compound	symmetry	case	theory	remark	smallest-magnitude principal value of the ⁶⁹Ga hyperfine tensor [MHz]	middle principal value of A(⁶⁹Ga) by magnitude [MHz]	largest-magnitude principal value of the ⁶⁹Ga hyperfine tensor [MHz]
beta-Ga<sub>2</sub>O<sub>3</sub>	-	Li–Ti defect pair (Li<sub>Ga</sub>–Ti<sub>Ga</sub>), charge +1, spin 1, on the Ga site with 4 O at a mean 1.84 Å and the Ga site with 6 O at a mean 2.00 Å, about C1 symmetry, nucleus: Ga with 4 O at 1.82 to 1.89 Å, 1.89 Å from the atom with the most spin	hybrid DFT (HSE06)	the isotropic part lacks core polarization	-38.1	-39.5	-40.4
4H-SiC	-	Ga–C defect pair (Ga<sub>Si</sub>–C<sub>i</sub>), 4H polytype, charge 0, spin 1/2, on the quasi-cubic site of Si, about Cs symmetry, nucleus: Ga with 5 C at 1.96 to 2.21 Å, part of the defect, 2.2 Å from the atom with the most spin	hybrid DFT (HSE06)	the isotropic part lacks core polarization	-4.87	-7.27	-10.4
α-GaN	-	As–Mn defect pair (As<sub>N</sub>–Mn<sub>Ga</sub>), charge -1, spin 5/2, about C3v symmetry, nucleus: Ga with 4 N at 1.96 to 1.98 Å, 5.66 Å from the atom with the most spin	hybrid DFT (HSE06)	the isotropic part lacks core polarization	-1.59	-2.20	-2.20
zinc-blende GaAs	-	Si–vacancy defect pair (Si<sub>Ga</sub>–V<sub>Ga</sub>), charge -1, spin 1/2, about C1 symmetry, nucleus: Ga with 4 As at 2.46 to 2.49 Å, 5.87 Å from the atom with the most spin	hybrid DFT (HSE06)	the isotropic part lacks core polarization	34.2	35.4	59.9
zinc-blende GaP	F-43m	Ga-site Zr (Zr<sub>Ga</sub>), charge -1, spin 1, about Td symmetry, nucleus: Ga with 4 P at 2.33 to 2.37 Å, 3.91 Å from the atom with the most spin, mean of 12 alike	hybrid DFT (HSE06)	the isotropic part lacks core polarization	113	113	118
alpha-Al<sub>2</sub>O<sub>3</sub>	R-3c	Ga–Y defect pair (Ga<sub>Al</sub>–Y<sub>Al</sub>), charge +1, spin 1/2, about C1 symmetry, nucleus: Ga with 5 O at 1.84 to 2.10 Å, part of the defect, 2.44 Å from the atom with the most spin	hybrid DFT (HSE06)	the isotropic part lacks core polarization	-43.8	-46.1	-47.7